Computed values

G0W0 with the Bethe-Salpeter equation (from r2SCAN) run on Mg2TeO5 (No. 63) finished: calculated optical band gap (G0W0-BSE) = 4.65 eV, lowest direct excitonic transition energy from G₀W₀ and the Bethe–Salpeter equation = 4.65 eV, calculated electron–hole binding energy counted in the optical gap E_opt = 0.77 eV
r2SCAN+rVV10 run on Pd2InSe3 (No. 164) finished: B0 = 65 GPa
DFT-HSE06 run on RaCd15O16 (No. 229) finished: magnetic moment per atom = 0.00 Bohr magnetons per atom
DFT-r2SCAN run on Li5SnP3 (No. 15) finished: B0 = 41 GPa
DFT-HSE06 run on realgar (As4S4) (No. 14) finished: calculated smallest valence-to-conduction band separation at the same k-point = 2.48 eV
DFT-r2SCAN run on shandite-type Pd3Pb2Se2 finished: ρ_calc = 9.73 g cm⁻³, E_compound − E_competing phases = 6 meV atom⁻¹, cohesive energy per atom = 3.74 eV per atom, D(EF) = 0.38 per eV per atom [experiment: Pd3Pb2Se2 (phase not stated): density = 9.89 g/cm³ (experimental density)]
DFT-HSE06 run on Na2Ni(C3H2O3N3)4·6H2O (P-1) finished: calculated bandgap energy = 4.82 eV
DD-RSH-CAM with spin-orbit coupling run on ZnAlSbTe (No. 160) finished: calculated bandgap energy = 2.04 eV
the study of adsorption in HSE06 (starting from r2SCAN's structures) run on zinc-blende ZnSe (100) surface, slab: large finished: CO adsorption energy (HSE06) = -0.08 eV
r2SCAN+rVV10 run on Cs2Pd2Sb (No. 166) (remark: the magnetic order is undecided) finished: largest site-resolved magnetic moment = 0.02 Bohr magnetons, spontaneous magnetization = 0.02 T, magnitude of the spin polarization at the Fermi level = 3 %
DFT-r2SCAN run on Co2Al (No. 123) finished: largest site-resolved magnetic moment = 2.17 Bohr magnetons, spontaneous magnetization = 0.85 T, magnitude of the spin polarization at the Fermi level = 40 %, energy by which FM order is favored over the best competing order = 23 meV per magnetic atom
DFT-r2SCAN run on MgAl2Te4 (No. 82) finished: enthalpy of formation = -0.72 eV per atom
r2SCAN+D4 run on PrTh (No. 166) (remark: 4f moments left out) finished: magnetic moment per atom = 0.00 Bohr magnetons per atom
r2SCAN+rVV10 run on C4P2F12 (P-1), (01-2) surface finished: E_surf = 0.11 J/m^2
r2SCANh run on Ba8Sr8HfTi15O48 (No. 44) finished: average volume per atom = 12.5 A^3/atom
HSE06 with spin-orbit coupling where it matters, at 300 K run on AlSnO(BO3) (No. 62) finished: m*_DOS,e (HSE06) = 4.49 m0
DFT-r2SCAN run on Cs12PdIr3F28 (332) surface (No. 71) (remark: may be polar) finished: E_surf = 0.23 J/m^2
BEEF-vdW, on RPBE's structures run on MnFe4Si3 (100) surface (No. 38) finished: E_ads of COOH (BEEF-vdW) = -1.07 eV, E_ads(COOH) − E_ads(HCOO) (BEEF-vdW) = 0.97 eV, E_ads of HCOO (BEEF-vdW) = -2.04 eV
r2SCAN+U+rVV10 run on Ruddlesden-Popper Sr2TiO4 (I4/mmm), (001) surface finished: electron affinity Eea calculated with a semilocal XC functional = 1.53 eV, semilocal ionization energy = 4.15 eV
DFT-HSE06 run on CaBiO3 (P21/c) finished: calculated smallest valence-to-conduction band separation at the same k-point = 2.47 eV, ρ_calc = 6.90 g cm⁻³
DFT-r2SCAN run on BaPd2Zn2 (Fddd), (110) surface finished: E_vac − EF = 2.96 eV
r2SCAN+U run on Ba16Co15GaO48 (No. 2) finished: magnetic moment per atom = 0.05 Bohr magnetons per atom
r2SCAN+rVV10 run on Co4Pt (No. 87) finished: B0 = 216 GPa
PET-MAD run on Fe2Co2Al (01-15) surface (No. 166) finished: machine learning force field (MLFF) energy of nondissociative H2O adsorption at MLFF-relaxed geometries = -0.68 eV